DFT results

[HSEsol] YRuAl (P-62m): density of states within about 0.2 eV of the Fermi level = 0.436 states/eV per atom, shear modulus (Hill average) = 39.77 GPa, Young's modulus (Hill average) = 107.8 GPa, elastic constant C11 = 167.4 GPa, elastic constant C12 = 88.13 GPa, elastic constant C13 = 113.2 GPa